Calculated properties

According to PET-OMAD-S (machine-learned potential), Nb2Hf2CN2 (space group Imm2) has an atomic volume of 12.6 A^3/atom.